First-principles data

Q: What does LDA (VWN) give for the L12 LiAl3(111) surface (thickness t = 4.6 Å) (remark: doubtful)?
A: The near-Fermi-level density of states (DOS, window half-width ≈ 0.2 eV) is 0.439 states/eV per atom.

Q: What does vdW-DF-cx give for the (111) surface of PdCd3 (Pm-3m) (4.8 Å film) (remark: doubtful)?
A: The near-Fermi-level density of states (DOS, window half-width ≈ 0.2 eV) is 0.312 states/eV per atom.